First-principles data

crystal & system & method & result \\
\hline
SiH2Cl2 adsorbed on Ni-terminated δ-Ni2Si(100) (axes b < a < c) precovered with 13.4 Si per nm² & 1.05 nm² cell & rev-vdW-DF2 & r(Cl–Si) within the adsorbate 2.06 Å; longest silicon-hydrogen bond length in the adsorbate 1.49 Å \\
Si2Cl6/C54-TiSi2(111) (Si termination, C6H6 precoverage 1.7 nm⁻²) & periodic surface cell of 1.82 square nanometres & rev-vdW-DF2 & r(Cl–Si) within the adsorbate 2.05 Å; Si-Si bond length of the adsorbed species 2.37 Å \\